H at the (10-11)[1-210] symmetric tilt grain boundary in hcp Ru, boundary loaded with 1.52 solute atoms per nm² | r²SCAN (remark: this method missed its lab check) | segregation energy at the most stable site, relative to the most stable site in bulk Ru (negative = bound) -0.06 eV